Simulation summary

[PBEsol] MgCdZnO3 (P2/m): VRH shear modulus G = 58.81 GPa, Hill Young's modulus E_H = 157.1 GPa, ν (Hill average) = 0.336
[r2SCAN+SOC] Ta₃MoN₄ (P2/m), C atom occupying a N lattice site (C_N) (next to 1 Mo and 5 Ta), sublattice concentration 1/16 (remark: doubtful: it includes the strain energy of another functional's geometry): substitution energy = 1.1 eV
[PBEsol+DMFT] ZrVMn₄ (F-43m), neutral vanadium vacancy (Vac_V), supercell size: 24 atoms: largest local d moment surviving at long times in the paramagnet = 1.381 Bohr magnetons, maximum equal-time d-shell moment = 2.479 Bohr magnetons
[r2SCAN+D3(BJ)-ATM] B-vanadium pentoxide (C2/c), Pt atom occupying a vanadium lattice site (Pt_V), dopant: Pt, 12.5%: total magnetic moment per cell = 1 Bohr magnetons, maximum local spin moment = 0.301 Bohr magnetons
[SCAN] CaGa₃Al (I4mm): N(E) within ~0.4 eV of E_F = 0.213 states/eV per atom
[PBEsol+DMFT] HfZrV2S8 (C2/m) (remark: doubtful: the cells may differ in a second way, such as a distortion that only some of them made, so their differences needn't come from the stated change): theoretical bandgap = 0.0 eV
[PBEsol+DMFT] FeTi2O5 (Cmcm), (001) surface, 10.0 Å film: theoretical bandgap = 1.0 eV
[HSE12] SrSeO3 (P21/m): theoretical bandgap = 5.5 eV
[HSE06] Ga5AlAs3Sb3 (P3m1), neutral As-on-Ga antisite (site 3 of 5), 48-atom cell, from the pure elements (remark: doubtful: it includes the strain energy of another functional's geometry): formation energy = 1.9 eV
[r2SCAN] TiTaRu₆ (P4/mmm): lattice parameter a = 3.837 Å, unit cell dimension c = 7.769 Å
[r2SCAN] Ir₂Sn (Pnma): mean atomic volume = 16 Å³/atom
[HSE06] LaY₃S₆ (P2₁/m): mean atomic volume = 24 Å³/atom
[mTASK] Cd₂SSe (R3m): theoretical largest eigenvalue gap in the neighborhood of the Fermi level = 2.297 eV, theoretical occupied-unoccupied gap = 2.297 eV
[vdW-DF2] Nb3Au2 (I4/mmm): N(E) within ~0.2 eV of E_F = 0.729 states/eV per atom
[mBEEF] TiWB₂ (Pmc2₁), neutral B interstitial (Bᵢ), supercell size: 32 atoms: N(E) within ~0.4 eV of E_F = 0.222 states/eV per atom
[LDA] Cu₃NiTeSe₃ (R3m) (remark: doubtful: it includes the strain energy of another functional's geometry): ΔE_mix vs. P-43m Cu₃NiTe₄ and P-43m Cu₃NiSe₄ = -10.71 meV atom⁻¹
[r2SCAN] magnesium germanium phosphide (P-4m2), neutral P on the Ge site (P_Ge), supercell size: 32 atoms: average nearest-neighbor outward relaxation at the defect site = -0.137 Å, maximum host-atom displacement = 0.137 Å
[HSE06] Hg₂Zn₂STe₃ (Cm), Cd atom occupying a Zn lattice site (Cd_Zn) (next to 4 Te), sublattice concentration 1/8 (remark: doubtful: it includes the strain energy of another functional's geometry): substitution energy = 0.2 eV
[HISS] TaNb₂Mo₃ (Cmm2), (100) slab, film thickness 9.6 Å: work function = 3.5 eV
[PBEsol] GaAl₃Sb₄ (P3m1), neutral Sb vacancy (V_Sb) (site 1 of 4), supercell size: 32 atoms (remark: doubtful: the moment doesn't fit the electron count, so bands are partly filled on this k-mesh): total magnetic moment per cell = 0.667 Bohr magnetons, maximum local spin moment = 0.041 Bohr magnetons
[r2SCAN] ScV2Ga4 (I4/mmm): mean atomic volume = 15 Å³/atom
[N12] SrCu2Se2 (P-3m1), (11-20) surface, 8.2 Å film: ionization potential (IP) = 3.5 eV
[PBEsol] Zr₂PdGa (P4/mmm) (remark: doubtful): mean carrier speed at the Fermi energy = 3.921 10⁵ m/s
[r2SCAN] TiV₃C₂P₂ (P3m1): formation energy from the elements = -0.9 eV/atom